Calculated properties

PET-OMAD-S (machine-learned potential) run on hexagonal ZrTi2N3 (P-6m2) finished: Hill shear modulus = 140.2 GPa, E_Hill = 352.8 GPa, c11 = 454.5 GPa, c12 = 154.8 GPa, c13 = 115.7 GPa, c33 = 506.2 GPa
r²SCAN run on tetragonal AgAlSiS4 (I-4) finished: θD from elastic constants = 318.5 K
r²SCAN run on NiGaO3 (P63/mmc) finished: atomic volume = 9.9 Å^3/atom
PBEsol+DMFT run on monoclinic Ti2CuAl3 (P2/m) finished: largest persistent d-electron local moment in the paramagnet = 0.162 μB, maximum equal-time d-shell moment = 1.663 μB, effective mass enhancement = 1.175
GGA-PBEsol run on hexagonal LaCu2Ni3 (P6/mmm) (remark: without LO-TO splitting) finished: ω_max(Γ) = 301 cm⁻¹
r²SCAN run on tetragonal TaMo4 (I4/m), +3.6% biaxial strain in the (001) plane finished: electronic DOS in a window of about ±0.2 eV centered on the Fermi energy = 0.496 states/eV per atom, strain energy = 61.99 meV atom⁻¹, average of the two in-plane principal stresses (tension taken as positive) = 16.22 GPa
SevenNet-0 (machine-learned potential) run on cubic MgZrPd2 (Fm-3m) (remark: without LO-TO splitting) finished: ω_max(Γ) = 242 cm⁻¹
r²SCAN run on monoclinic Ta6O (C2/m) finished: cell parameter a = 4.878 angstrom, unit cell dimension b = 9.642 angstrom, c-axis lattice parameter = 4.869 angstrom, ρ = 16.06 g/cm³, nearest-neighbor distance averaged over all atoms = 2.172 angstrom, conventional unit cell angle β = 95.76 deg